First-principles data

Pt3Fe5 (Cmmm, orthorhombic), substitutional Cu on the Pt site (next to 8 Fe and 4 Pt), 1 in 12; r2SCAN+rVV10; density of states within about 0.4 eV of the Fermi level 0.625 states/eV per atom; spin polarisation near the Fermi level -57.32 %; net spin moment of the cell 64.57 μB; largest spin moment on one atom 3.174 μB
Sn3InAg12 (P4/mmm, tetragonal), neutral Sn vacancy (site 2 of 2), 32-atom cell; MS-PBEl (remark: doubtful); density of states within about 0.4 eV of the Fermi level 0.318 states/eV per atom
Rh2PtCdO6 (Cmmm, orthorhombic); r²SCAN; density of states within about 0.4 eV of the Fermi level 0.605 states/eV per atom
Ti2Hf5C7 (P-1, triclinic); BLYP; density of states within about 0.4 eV of the Fermi level 0.153 states/eV per atom
Rh4YLa2Sb3 (P-4m2, tetragonal), neutral O interstitial, 30-atom cell; r²SCAN; density of states within about 0.4 eV of the Fermi level 0.612 states/eV per atom
Al4CuCo2Ru (P4/mmm, tetragonal), substitutional Ga on the Co site (site 1 of 2), 1 in 8; HSE06; density of states within about 0.4 eV of the Fermi level 0.260 states/eV per atom
Ga4NP2Sb (Pmm2, orthorhombic); r2SCAN+SOC; density of states within about 0.4 eV of the Fermi level 0.115 states/eV per atom
NpSi2 (C2/c), Ta substituting for Np, 1 in 8; optPBE-vdW; density of states within about 0.4 eV of the Fermi level 1.496 states/eV per atom; spin polarisation near the Fermi level 8.35 %; net spin moment of the cell 3.89 μB; largest spin moment on one atom 3.526 μB
Rh2CoAl4 (P4/mmm), Ag substituting for Rh (site 1 of 2), 1 in 8; r²SCAN; density of states within about 0.4 eV of the Fermi level 0.476 states/eV per atom
NbTaSi (Fmmm, orthorhombic), substitutional Mo on the Ta site, 1 in 12; PBEsol; density of states within about 0.4 eV of the Fermi level 0.667 states/eV per atom
Nb8Pd (I4/mmm), neutral Nb vacancy (14-fold site), 27-atom cell; HSE06; density of states within about 0.4 eV of the Fermi level 0.734 states/eV per atom
AgBaO2 (P4/mmm, tetragonal), neutral Ag-on-Ba antisite defect, 32-atom cell; r²SCAN; density of states within about 0.4 eV of the Fermi level 0.331 states/eV per atom